First-principles data

At the r2SCAN level, Hf$_{2}$PdGe$_{2}$ (space group C2/m) shows a NN Pd–Ge separation of 2.44 angstrom and a NN Hf–Ge separation of 2.73 angstrom.

According to r2SCAN, La2Pd9Au (space group P4/mmm) has a NN Pd–Au separation of 2.81 angstrom, a nearest-neighbour Pd–Pd distance of 2.81 angstrom and a NN La–Pd separation of 2.92 angstrom.

According to r2SCAN, Y$_{2}$ScMg (space group Cmmm) has a NN Y–Mg separation of 3.34 angstrom and a NN Y–Sc separation of 3.34 angstrom.

At the r2SCAN level, LaAg4Ga2 (space group Cmmm) shows a nearest-neighbour Ga–Ga distance of 2.46 angstrom, a NN Ag–Ga separation of 2.62 angstrom and a NN La–Ga separation of 3.40 angstrom.

According to r2SCAN, Pd$_{9}$Cu$_{2}$Sb (space group P4/mmm) has a NN Pd–Cu separation of 2.68 angstrom, a nearest-neighbour Pd–Pd distance of 2.69 angstrom and a NN Pd–Sb separation of 2.80 angstrom.

According to r2SCAN+rVV10, Ag4SCl2 (space group P21/m) has a NN Ag–S separation of 2.40 angstrom and a NN Ag–Cl separation of 2.44 angstrom.

According to r2SCAN+U, U$_{4}$PuO$_{10}$ (space group R-3m) has a NN U–O separation of 2.26 angstrom and a NN Pu–O separation of 2.38 angstrom.

According to r2SCAN+U+rVV10, TlCo$_{2}$Br$_{6}$ (space group C2/c) has a NN Co–Br separation of 2.40 angstrom and a NN Tl–Br separation of 2.84 angstrom.

At the r2SCAN level, Cs$_{3}$Au$_{2}$O$_{4}$ (space group C2) shows a NN Au–O separation of 1.95 angstrom and a NN Cs–O separation of 2.73 angstrom.

At the r2SCAN level, Ti$_{2}$SiC (space group P6$_{3}$/mmc) shows a NN Ti–C separation of 2.11 angstrom and a NN Ti–Si separation of 2.68 angstrom.

At the r2SCAN level, NaMgIrO$_{4}$ (space group Imma) shows a NN Ir–O separation of 1.91 angstrom, a NN Mg–O separation of 2.09 angstrom and a NN Na–O separation of 2.18 angstrom.

At the r2SCAN level, Mg$_{2}$NiCu$_{5}$ (space group P4/mmm) shows a NN Mg–Cu separation of 2.60 angstrom and a NN Ni–Cu separation of 2.60 angstrom.

According to r2SCAN, BiScNpO$_{6}$ (space group P-31c) has a NN Np–O separation of 2.07 angstrom, a NN Sc–O separation of 2.11 angstrom and a NN Bi–O separation of 2.39 angstrom.

According to r2SCAN+rVV10, RbCd$_{3}$Cl$_{7}$ (space group C2/m) has a NN Cd–Cl separation of 2.54 angstrom and a NN Rb–Cl separation of 3.28 angstrom.

At the r2SCAN+rVV10 level, Y$_{3}$In$_{3}$TiS$_{8}$ (space group R-3m) shows a NN Ti–S separation of 2.49 angstrom, a NN Y–S separation of 2.70 angstrom and a NN In–S separation of 3.08 angstrom.

According to r2SCAN, Sc2W4Zn3C3 (space group C2/c) has a NN W–C separation of 2.06 angstrom, a NN Sc–C separation of 2.31 angstrom and a nearest-neighbour Zn–Zn distance of 2.66 angstrom.